DFT results

We ran PET-OMat-S (machine-learned potential) on La2PtAu [No. 26] and found that its enthalpy of formation is -1.01 eV atom⁻¹.
We ran SCAN on Ti6NbWFe4 [I4/mmm] (remark: doubtful: it includes the strain energy of another functional's geometry) and found that its enthalpy of formation is -0.21 eV atom⁻¹.
We ran PET-OMat-S (machine-learned potential) on Pb6S2SeTe3 [No. 47] and found that its enthalpy of formation is -0.43 eV atom⁻¹.
When Cu4P3Se4 [No. 2] is calculated with PET-OMAD-S (machine-learned potential), the enthalpy of formation is -0.14 eV atom⁻¹.
We ran mBEEF on Nb3Pt3Ge2Si [No. 189] (remark: doubtful: it includes the strain energy of another functional's geometry) and found that its enthalpy of formation is -0.69 eV atom⁻¹.
When CdGa4Sb4S [R3m] is calculated with MACE-MPA-0 (machine-learned potential), the enthalpy of formation is -0.25 eV atom⁻¹.
We ran GGA-PBEsol on GdAlH6 [No. 166] and found that its enthalpy of formation is -0.35 eV atom⁻¹.
We ran GGA-PBEsol on MgCdZn4Se6 [No. 8] and found that its enthalpy of formation is -0.73 eV atom⁻¹.
When Sr2Ca2Sb2S [No. 139] is calculated with MS1, the enthalpy of formation is -1.39 eV atom⁻¹.
When CSn4 [No. 141] is calculated with r²SCAN, the enthalpy of formation is 0.65 eV atom⁻¹.
When PbAl2S4 [No. 97] is calculated with HSE, the enthalpy of formation is -1.03 eV atom⁻¹.
We ran r2SCAN+SOC on Ti5Si [No. 65] and found that its enthalpy of formation is -0.29 eV atom⁻¹.
When Cd3STe2 [No. 44] is calculated with r²SCAN, the enthalpy of formation is -0.62 eV atom⁻¹.
We ran revTPSS on Ac2HfN2Te2 [I4/mmm] and found that its enthalpy of formation is -1.65 eV atom⁻¹.
When U2Cr3Si [P63/mmc] is calculated with GGA-PBEsol, the enthalpy of formation is -0.08 eV atom⁻¹.
We ran GGA-PBEsol on Ga7As6Sb [No. 160] and found that its enthalpy of formation is -0.27 eV atom⁻¹.
We ran HSE on MoRu2Zn [Fm-3m] and found that its enthalpy of formation is -0.18 eV atom⁻¹.
When Cd6SSe4Te [P3m1] is calculated with MACE-MPA-0 (machine-learned potential), the enthalpy of formation is -0.60 eV atom⁻¹.
When Tm2PdPtSb2 [No. 115] is calculated with PET-OMat-S (machine-learned potential), the enthalpy of formation is -1.15 eV atom⁻¹.
We ran MACE-MPA-0 (machine-learned potential) on Pb5Bi2OSe [No. 123] and found that its enthalpy of formation is -0.28 eV atom⁻¹.
We ran GGA-PBEsol on TiMnPd6 [P4/mmm] and found that its enthalpy of formation is -0.45 eV atom⁻¹.
We ran LDA on PdIn6 [P4/mmm] (remark: doubtful: it includes the strain energy of another functional's geometry) and found that its enthalpy of formation is -0.11 eV atom⁻¹.
We ran r2SCAN+rVV10 on WPt4S7Se3 [No. 156] and found that its enthalpy of formation is -0.46 eV atom⁻¹.
We ran RPA@r2SCAN on ZrNiSi2 [No. 63] and found that its enthalpy of formation is -0.68 eV atom⁻¹.
We ran mBEEF on AuCoS2 [No. 166] and found that its enthalpy of formation is -0.47 eV atom⁻¹.
When BiInF6 [No. 147] is calculated with HSE (remark: doubtful: it relaxed to a cell whose proportions differ from the given one's by over 8%), the enthalpy of formation is -2.55 eV atom⁻¹.
We ran r²SCAN on Zn4Pb3SiAs8 [C2] and found that its enthalpy of formation is -0.14 eV atom⁻¹.
When Ga5Al2Sb7 [No. 119] is calculated with HSE, the enthalpy of formation is -0.26 eV atom⁻¹.
We ran rev-vdW-DF2 on RbTaI6 [No. 12] and found that its enthalpy of formation is -1.02 eV atom⁻¹.
When Ta2IrAl3 [No. 194] is calculated with r2SCAN-L, the enthalpy of formation is -0.62 eV atom⁻¹.
In the lab, U3O8 (alpha) shows a formation enthalpy of -3574.8 kJ/mol (298 K). We ran GGA-PBEsol on uranous-uranic oxide [No. 65] (C222 starting geometry) and found that its enthalpy of formation is -3.14 eV atom⁻¹.
We ran r2SCAN+D3(BJ)-ATM on Y3ScO6 [No. 146] and found that its enthalpy of formation is -3.87 eV atom⁻¹.